First-principles data

mercury iodide HgI₄ in P-4m2, tetragonal
functional: r2SCAN+rVV10
spectral width of the transparent region above the lowest plasmon frequency: 0.02 eV
bandwidth of hyperbolic dispersion: 1.88 eV
metric chroma (C*): 43
L* colour parameter: 63
CIE a*: 31
b*: 29

Cu₄Te₃Se in Pmm2, orthorhombic
functional: r2SCAN+rVV10
spectral width of the transparent region above the lowest plasmon frequency: 0.00 eV
bandwidth of hyperbolic dispersion: 0.00 eV
metric chroma (C*): 62
L* colour parameter: 81
CIE a*: 8
b*: 62

trititanium pentaoxide in C2/m, monoclinic
functional: r2SCAN+rVV10
spectral width of the transparent region above the lowest plasmon frequency: 0.48 eV
bandwidth of hyperbolic dispersion: 0.67 eV
metric chroma (C*): 49
L* colour parameter: 66
CIE a*: -4
b*: 49

Cs₂Au intermetallic in Cmcm, orthorhombic
functional: r2SCAN
spectral width of the transparent region above the lowest plasmon frequency: 0.00 eV
bandwidth of hyperbolic dispersion: 0.00 eV
metric chroma (C*): 20
L* colour parameter: 29
CIE a*: 17
b*: 11

NaLi₅Sn₂ intermetallic in R3m, rhombohedral
functional: r2SCAN
spectral width of the transparent region above the lowest plasmon frequency: 0.00 eV
bandwidth of hyperbolic dispersion: 0.00 eV
metric chroma (C*): 49
L* colour parameter: 45
CIE a*: 28
b*: -40

NaAuZn₂ intermetallic in Fm-3m, cubic
functional: r2SCAN
spectral width of the transparent region above the lowest plasmon frequency: 0.00 eV
bandwidth of hyperbolic dispersion: 0.00 eV
metric chroma (C*): 9
L* colour parameter: 87
CIE a*: 7
b*: -6

rock-salt indium(II) selenide in Fm-3m, cubic
functional: r2SCAN
spectral width of the transparent region above the lowest plasmon frequency: 0.41 eV
bandwidth of hyperbolic dispersion: 0.00 eV
metric chroma (C*): 33
L* colour parameter: 48
CIE a*: -5
b*: -32

calcium aluminum germanide CaAlGe in P-6m2, hexagonal
functional: r2SCAN
spectral width of the transparent region above the lowest plasmon frequency: 0.00 eV
bandwidth of hyperbolic dispersion: 0.12 eV
metric chroma (C*): 8
L* colour parameter: 69
CIE a*: -7
b*: -4

Lu2SnO2 in I4/mmm
functional: r2SCAN+rVV10
spectral width of the transparent region above the lowest plasmon frequency: 0.33 eV
bandwidth of hyperbolic dispersion: 2.00 eV
metric chroma (C*): 43
L* colour parameter: 72
CIE a*: 21
b*: 38

B2 MgTl in Pm-3m
functional: r2SCAN+rVV10
spectral width of the transparent region above the lowest plasmon frequency: 0.00 eV
bandwidth of hyperbolic dispersion: 0.00 eV
metric chroma (C*): 35
L* colour parameter: 84
CIE a*: 34
b*: -4

AcCBr in C2/m, monoclinic
functional: r2SCAN+rVV10
spectral width of the transparent region above the lowest plasmon frequency: 0.86 eV
bandwidth of hyperbolic dispersion: 1.80 eV
metric chroma (C*): 21
L* colour parameter: 59
CIE a*: -1
b*: 21

Cu₂BeAl intermetallic in Fm-3m, cubic
functional: r2SCAN
spectral width of the transparent region above the lowest plasmon frequency: 0.00 eV
bandwidth of hyperbolic dispersion: 0.00 eV
metric chroma (C*): 19
L* colour parameter: 70
CIE a*: -12
b*: -15

Mg₃Cu₂Sn₃ intermetallic in P3m1, trigonal
functional: r2SCAN
spectral width of the transparent region above the lowest plasmon frequency: 0.00 eV
bandwidth of hyperbolic dispersion: 0.00 eV
metric chroma (C*): 37
L* colour parameter: 71
CIE a*: 37
b*: -4

magnesium palladium tin silicide Mg₂Pd₄SnSi in R-3m, rhombohedral
functional: r2SCAN
spectral width of the transparent region above the lowest plasmon frequency: 0.00 eV
bandwidth of hyperbolic dispersion: 0.00 eV
metric chroma (C*): 37
L* colour parameter: 69
CIE a*: 34
b*: 15

aluminum titanium oxide AlTi₂O₅ in Cmcm, orthorhombic
functional: r2SCAN
spectral width of the transparent region above the lowest plasmon frequency: 0.00 eV
bandwidth of hyperbolic dispersion: 0.00 eV
metric chroma (C*): 8
L* colour parameter: 37
CIE a*: -2
b*: -8

LiLuI3 in P6322
functional: r2SCAN+rVV10
spectral width of the transparent region above the lowest plasmon frequency: 2.95 eV
bandwidth of hyperbolic dispersion: 1.00 eV
metric chroma (C*): 4
L* colour parameter: 40
CIE a*: -3
b*: -3

sodium tantalum oxide Na₂Ta₃O₆ in P6₃22, hexagonal
functional: r2SCAN+rVV10
spectral width of the transparent region above the lowest plasmon frequency: 1.91 eV
bandwidth of hyperbolic dispersion: 0.59 eV
metric chroma (C*): 8
L* colour parameter: 49
CIE a*: 0.00
b*: -8

barium bismuth iodide BaBiI in P4/nmm, tetragonal
functional: r2SCAN
spectral width of the transparent region above the lowest plasmon frequency: 0.08 eV
bandwidth of hyperbolic dispersion: 1.94 eV
metric chroma (C*): 40
L* colour parameter: 69
CIE a*: 28
b*: 29

layered perovskite Sr₂MoO₄
functional: r2SCAN+rVV10
spectral width of the transparent region above the lowest plasmon frequency: 0.16 eV
bandwidth of hyperbolic dispersion: 1.50 eV
metric chroma (C*): 30
L* colour parameter: 57
CIE a*: -9
b*: 29

potassium copper sulfide KCu₂S₂ in P4₂/m, tetragonal
functional: r2SCAN+rVV10
spectral width of the transparent region above the lowest plasmon frequency: 0.16 eV
bandwidth of hyperbolic dispersion: 0.57 eV
metric chroma (C*): 12
L* colour parameter: 49
CIE a*: 12
b*: 1

CsI₃Br in P-6m2, hexagonal
functional: r2SCAN+rVV10
spectral width of the transparent region above the lowest plasmon frequency: 1.67 eV
bandwidth of hyperbolic dispersion: 4.06 eV
metric chroma (C*): 1
L* colour parameter: 68
CIE a*: 0.00
b*: 1

PtAuAl4 in R-3m
functional: r2SCAN
spectral width of the transparent region above the lowest plasmon frequency: 0.00 eV
bandwidth of hyperbolic dispersion: 0.00 eV
metric chroma (C*): 54
L* colour parameter: 91
CIE a*: -10
b*: 53

calcium nickel arsenide CaNiAs in P-6m2, hexagonal
functional: r2SCAN
spectral width of the transparent region above the lowest plasmon frequency: 0.00 eV
bandwidth of hyperbolic dispersion: 0.58 eV
metric chroma (C*): 8
L* colour parameter: 71
CIE a*: 8
b*: 1

Na2Li2Cu4S5 in R-3m
functional: r2SCAN
spectral width of the transparent region above the lowest plasmon frequency: 0.34 eV
bandwidth of hyperbolic dispersion: 0.79 eV
metric chroma (C*): 7
L* colour parameter: 34
CIE a*: -1
b*: -7

LiBi₂ intermetallic in I4/mmm, tetragonal
functional: r2SCAN
spectral width of the transparent region above the lowest plasmon frequency: 0.00 eV
bandwidth of hyperbolic dispersion: 0.00 eV
metric chroma (C*): 4
L* colour parameter: 90
CIE a*: -1
b*: 4

Li3Sn in Fm-3m
functional: r2SCAN
spectral width of the transparent region above the lowest plasmon frequency: 0.72 eV
bandwidth of hyperbolic dispersion: 0.00 eV
metric chroma (C*): 67
L* colour parameter: 50
CIE a*: 66
b*: -13

KBi intermetallic in Pmma, orthorhombic
functional: r2SCAN
spectral width of the transparent region above the lowest plasmon frequency: 0.00 eV
bandwidth of hyperbolic dispersion: 1.45 eV
metric chroma (C*): 1
L* colour parameter: 79
CIE a*: -1
b*: 1

lithium platinum arsenide LiPtAs in F-43m, cubic
functional: r2SCAN
spectral width of the transparent region above the lowest plasmon frequency: 0.00 eV
bandwidth of hyperbolic dispersion: 0.00 eV
metric chroma (C*): 28
L* colour parameter: 87
CIE a*: 1
b*: 28

AcGaO in Cmcm
functional: r2SCAN+rVV10
spectral width of the transparent region above the lowest plasmon frequency: 0.16 eV
bandwidth of hyperbolic dispersion: 1.69 eV
metric chroma (C*): 10
L* colour parameter: 62
CIE a*: 9
b*: 4

NaLiSbBr4 in I-4m2
functional: r2SCAN+rVV10
spectral width of the transparent region above the lowest plasmon frequency: 1.08 eV
bandwidth of hyperbolic dispersion: 2.23 eV
metric chroma (C*): 65
L* colour parameter: 82
CIE a*: -16
b*: 63

calcium indium selenide CaInSe₂ in P4/nmm, tetragonal
functional: r2SCAN+rVV10
spectral width of the transparent region above the lowest plasmon frequency: 0.36 eV
bandwidth of hyperbolic dispersion: 1.44 eV
metric chroma (C*): 17
L* colour parameter: 51
CIE a*: -4
b*: -17

tantalum oxide Ta₅O₁₁ in P-4m2, tetragonal
functional: r2SCAN+rVV10
spectral width of the transparent region above the lowest plasmon frequency: 1.61 eV
bandwidth of hyperbolic dispersion: 1.20 eV
metric chroma (C*): 36
L* colour parameter: 52
CIE a*: 24
b*: 27